At the LDA level, the (001) surface plane of Sc2S3 (Fddd, orthorhombic) (10.9-Å-thick slab) shows a CBM depth below vacuum of 4.39 eV.
At the vdW-DF-C09 level, Na2CdBr2Cl2 (Cmmm, orthorhombic) shows a m_e* of 0.35 mₑ.
According to HSE06, the (11-20) surface plane of BaRu2O6 (P-31m, trigonal) (7.9-Å-thick slab) has a calculated energy gap of 0.00 eV.
According to SevenNet-0 (machine-learned potential), Ca2Mg3Au2Ga (Cm, monoclinic) has a compression modulus of 47 GPa.
At the PBEsol level, a gallium dopant on an aluminum site (Ga_Al) (9-fold site) in PdAl3 (Pnma, orthorhombic) (1 in every 24 substituted) shows a near-Fermi-level density of states (DOS, window half-width ≈ 0.4 eV) of 0.279 states/eV per atom.
According to HSE06, a slab model of the (100) surface of Ta2WB2 (≈12-Å-thick layer with the outermost Ta substituted by Ti, indices in the ordered crystal's lattice basis) has a calculated energy gap of 0.00 eV.
At the HSE06 level, a neutral scandium-on-indium antisite defect (Sc_In) (site 1 of 2) in ScIn2N3 (P3m1, trigonal) (cell size N_atoms = 24) shows an average outward movement of the atoms coordinating the defect site of -0.051 Å and a maximum host-atom displacement of 0.056 Å.
According to r²SCAN, a neutral native fluorine interstitial (F_i) in Cs2CoS2F (P-3m1, trigonal) (24-atom supercell, referenced to the pure elements) has a formation energy of -2.22 eV.
According to r²SCAN, the (001) surface of Mg5YAg6 (P2/m) (21.3 Å film) has a near-Fermi-level density of states (DOS, window half-width ≈ 0.2 eV) of 0.368 states/eV per atom.
According to PET-OMAD-S (machine-learned potential), CaYAuGe (F-43m, cubic) has an average volume per atom of 22.4 A^3/atom.
According to HISS, Nb5Mo4Ru (P4/mmm, tetragonal) has a calculated energy gap of 0.00 eV.
According to PET-OMat-S (machine-learned potential), Ta4Nb4Co (I4/mmm, tetragonal) has an elastic tensor component C44 of 33.41 GPa, a frequency of the highest optical mode at Γ in the computed cell of 213.6 cm⁻¹, an enthalpy of mixing ΔH_mix from the I4/mmm end members Ta8Co and Nb8Co of 21.55 meV/atom, a Poisson's ratio (Hill) of 0.405, a speed of sound (longitudinal, polycrystalline) of 4.381 km s⁻¹ and a transverse wave speed c_T in a polycrystalline solid of 1.754 km s⁻¹.
At the HSE06 level, a neutral Ba vacancy (3-fold site) in Ba2GeNAs (P21/m) (40-atom cell) shows a calculated electronic gap between occupied and empty levels of 0.000 eV.
According to PBEsol, Hf4Ir4Co4Zn3In (P-43m, cubic) has an average volume per atom of 14.6 A^3/atom.
At the PBEsol level, Sr2YSbO6 (R-3, rhombohedral) shows an E_form of -2.76 eV/atom.
At the HSE12 level, A15 Mo3Sn shows a near-Fermi-level density of states (DOS, window half-width ≈ 0.4 eV) of 0.420 states/eV per atom.